DFT results

r2SCAN+rVV10 gives one Cu atom on free-standing monolayer 1T-HfS2 with two S vacancies, one in each face and as close as they can be (where it lands) an electrons lost by Cu according to Bader charge analysis of -0.39 e, a Hirshfeld spin population of Cu, N↑ − N↓ of 0.02 μB, a total spin moment of the cell of 1 μB, a shortest Cu–S interatomic distance of 2.27 Å and a shortest Cu–Hf interatomic distance of 2.58 Å.

r2SCAN+rVV10 predicts that single Cu atom on freestanding 1T-TiS2 monolayer with two S vacancies at nearest sites on opposite faces (adsorbed state, relaxed) has an electrons lost by Cu according to Bader charge analysis of -0.15 e, a Hirshfeld spin population of Cu, N↑ − N↓ of 0.00 μB, a total spin moment of the cell of 3 μB, a shortest Cu–S interatomic distance of 2.20 Å and a shortest Cu–Ti interatomic distance of 2.51 Å.

r²SCAN gives copper diffusion via vacancies in HfC in Fm-3m (replacing hafnium, with a hafnium-site vacancy as its partner) a net atomic charge of Cu from Bader analysis, lowest-energy state of 0.37 e, a magnetic moment of Cu in the lowest-energy state of 0.0 μB, a defect-induced volume change upon relaxation, lowest-energy state of -6.1 Å³ and a shortest Cu-C distance in the lowest-energy state of 2.14 Å.

r²SCAN gives Cu_Ru at the unstable stacking fault along the 1/3[1-100] slip path on (0001) in Ru in P63/mmc a Bader charge of Cu at the site nearest the fault plane of 0.06 e, a d_min(Cu–X) at the site nearest the fault plane, X = any neighboring atom of 2.627 Å, a Bader charge of Cu far from the fault of 0.07 e, a shortest bond length of Cu in the bulk-like region away from the fault of 2.653 Å and a defect relaxation volume away from the fault, in the bulk-like region of -1.3 Å³.